{"formula": "cubic BaTiO3", "sg": "Pm-3m", "case": "+3% uniaxial strain along [111]", "xc": "r2SCAN", "energy relative to the unstrained structure [meV atom⁻¹]": 10.75, "axial stress under uniaxial loading (tensile positive) [GPa]": 9.125}